{"formula": "pair of neutral Sr and Au atoms in vacuum", "case": "lowest-energy state found, zero impact parameter, as a function of c.m. collision energy", "xc": "scalar-relativistic LDA", "remark": "not checked against measurements", "classical turning point at 1000 eV [Å]": 0.717, "classical turning point at 3000 eV [Å]": 0.523}
{"formula": "H2O adsorbed on the clean β-Ga2O3(010) surface", "case": "undissociated, 0.73 molecules/nm²", "xc": "rev-vdW-DF2//r2SCAN+rVV10", "remark": "the surface is metastable, as it has a lower form", "adsorption energy (negative if bound) [eV]": -1.53}
{"formula": "uncovered (111) face of CoSi2 with a terminal silicon–cobalt–silicon trilayer", "case": "C atom (bonded to 3 H and N; C-N 1.49 Å; one of 8 alike) of intact adsorbed Ta(NMe2)5, adsorbed at a surface density of 0.91 × 10¹⁴ per cm²", "xc": "r2SCAN ΔSCF on r2SCAN+rVV10 geometries", "remark": "its lab check passed, but had no case like this; at best metastable, as a reacted form is lower", "C 1s core-level binding energy relative to EF (calibrated against one experimental peak) [eV]": 285.23}
{"formula": "the gas-phase reaction Al(CH3CH(CH2)CH3)2(hfac) → Al(CH3CH(CH2)CH3)(hfac) + CH3CH(CH2)CH3", "case": "hfac: hexafluoroacetylacetonate", "xc": "rev-vdW-DF2//PBE0-D3(BJ)", "remark": "not checked against measurements", "ΔH_298K of reaction [kJ/mol]": 226.5}